Simulation summary

According to VASP (LDA), 20 nm of Si with 4.6×10²⁰ cm⁻³ P on 1×10¹⁸ cm⁻³ In, after 0.0035 s at 1200 °C has a dopant drive-in distance of 5.87 nm, a sheet resistance (R_sh) of 233 Ω/sq, a slope of the dopant profile at the junction of 0.797 nm/decade and an active dopant conc. (surface) of 35.3 10¹⁹ cm⁻³. At the VASP (r2SCAN) with the Fermi model level, 20 nm Sb-doped Si (4×10²⁰ cm⁻³) on Ga-doped Si (1×10¹⁸ cm⁻³) after annealing at 1200 °C for 0.16 s shows a dopant drive-in distance of 8.72 nm, a sheet resistance (R_sh) of 953 Ω/sq, a slope of the dopant profile at the junction of 2.06 nm/decade and an active dopant conc. (surface) of 3.71 10¹⁹ cm⁻³.